SOGGA run on tetragonal RuTaZr (I4mm, #107) finished: volume per atom = 17.2 Å³ per atom
PET-OMat-S (machine-learned potential) run on tetragonal Ru2VTiSi4 (P4/mmm, #123) (remark: without LO-TO splitting) finished: highest phonon wavenumber at q = 0 (without LO–TO splitting) = 369 cm-1
DFT (PBEsol) run on BaRuFeS6 (P-6m2) finished: DOS within ~0.2 eV of EF = 0.338 states/eV per atom
r2SCAN meta-GGA run on tetragonal GaCu2BTe4 (I-4, #82), uniaxial [100] strain of +1%, laterally clamped (remark: doubtful) finished: average ε∞ = 11.37, zero-frequency electronic refractive index (directional average) = 3.372
DFT (PBEsol) run on cubic WBaF6 (Fm-3m, #225) finished: VRH shear modulus G = 14.41 GPa, modulus of elasticity (Hill average) = 39.07 GPa, stiffness matrix element C11 = 114.0 GPa, stiffness matrix element C12 = 10.55 GPa, stiffness matrix element C44 = 3.71 GPa, VRH Poisson's ratio = 0.355
MS2 run on MgHfAuZn (F-43m) finished: formation enthalpy = -0.40 eV/atom
r2SCAN meta-GGA run on rhombohedral Ga4ZnP4S (R3m, #160), under biaxial strain of +0.5% in the (11-20) plane (remark: without LO-TO splitting) finished: highest phonon wavenumber at q = 0 (without LO–TO splitting) = 381 cm-1
rVV10 run on trigonal VZr2Se3Te3 (P3m1, #156) finished: volume per atom = 27.1 Å³ per atom
PET-MAD-S 1.6 (machine-learned potential) run on La2Rh2Ag (P2/m) finished: VRH shear modulus G = 19.49 GPa, modulus of elasticity (Hill average) = 53.37 GPa, VRH Poisson's ratio = 0.369, longitudinal sound velocity vl (polycrystalline) = 3.340 km s⁻¹, transverse acoustic velocity vT in polycrystalline form = 1.520 km s⁻¹, θD from elastic constants = 178.6 K
PET-OMat-S (machine-learned potential) run on orthorhombic PdNbGeSi (Pmn21, #31) finished: formation enthalpy = -0.31 eV/atom
HSE06 hybrid DFT run on AgNO3 (R-3c) finished: theoretical minimum vertical band gap = 3.470 eV
DFT (PBEsol) run on orthorhombic Ni2Mo (Immm, #71), using the MoPt2 cell parameters finished: DOS within ~0.2 eV of EF = 0.957 states/eV per atom, average Fermi velocity = 3.099 10⁵ m/s
r2SCAN meta-GGA run on tetragonal ordered CdS0.5Te0.5 (I-42d, #122) finished: lowest zone-center optical phonon frequency (negative if imaginary) = 41.56 cm-1
DFT (PBEsol) run on Ni2Cu2Al (I4/mmm), +2% biaxial strain in the (001) plane (remark: without LO-TO splitting) finished: highest phonon wavenumber at q = 0 (without LO–TO splitting) = 328 cm-1
r2SCAN meta-GGA run on MgCaTe2 (P4/mmm) finished: ρ = 4.468 g/cm^3, average nearest-neighbor distance ⟨dNN⟩ = 3.095 Å, unit-cell edge length a = 4.377 Å, unit cell dimension c = 6.200 Å, ⟨dNN⟩ (Mg site, 6-fold coordination) = 3.097 Å
LAK run on tetragonal SnRuCa (P4/nmm, #129) finished: volume per atom = 24.8 Å³ per atom
r2SCAN meta-GGA run on orthorhombic AgIrCaBaN (Imma, #74), under biaxial strain of +1% in the (001) plane finished: DOS within ~0.2 eV of EF = 0.401 states/eV per atom, ΔE vs. the undeformed cell = 2.756 meV/atom, mean in-plane stress σ∥ (positive = tensile) = 1.948 GPa
DFT (PBEsol) run on trigonal HgCd5Se6 (P31m, #157) finished: formation enthalpy = -0.50 eV/atom
HISS run on orthorhombic GaCd2AgTe4 (Pmn21, #31) finished: theoretical energy gap = 1.84 eV
vdW-DF3-opt2 run on tetragonal NbAs (I41md, #109), +2% biaxial strain in (110), no Poisson relaxation finished: lowest zone-center optical phonon frequency (negative if imaginary) = 139.3 cm-1
HSE06 hybrid DFT run on Hf2WSb (P4/mmm) finished: DOS within ~0.2 eV of EF = 0.632 states/eV per atom, average Fermi velocity = 4.296 10⁵ m/s
HSE06 hybrid DFT run on tetragonal Mg2Ni3W (P4/mmm, #123) (remark: without LO-TO splitting) finished: highest phonon wavenumber at q = 0 (without LO–TO splitting) = 285 cm-1
SevenNet-0 (machine-learned potential) run on rhombohedral In2Al5P3Bi4 (R3m, #160), using the In2Al5P3Sb4 cell parameters (remark: without LO-TO splitting) finished: highest phonon wavenumber at q = 0 (without LO–TO splitting) = 469 cm-1
HSE06 hybrid DFT run on rhombohedral CaSrSbI (R3m, #160) finished: formation enthalpy = -1.47 eV/atom